Within r2SCAN+rVV10, adsorbed SiH<sub>2</sub> on TMS-capped α-cristobalite SiO<sub>2</sub>(101), 2.4 O-TMS/nm² and 2.4 OH/nm² (molecularly adsorbed at 0.61 per nm²) (remark: distant slab atoms move, so it may depend on the cell's size; one of several forms of this termination; at best metastable, as a reacted form is lower in r2SCAN+rVV10) is found to have a d<sub>min</sub>(Si_ads-O_surf) of 2.00 angstrom and a largest change in Si–H bond distance upon adsorption of -0.018 angstrom.